Computed values

compound & space group & method & result \\
\hline
CuN$_4$H$_{12}$I$_4$ & No. 12 & r2SCAN+rVV10 & single-crystal elastic constant C46 -0.6 GPa \\
intermetallic Mg$_4$InSn & No. 123 & DFT (r2SCAN) & DOS at the Fermi level 0.28 per eV per atom \\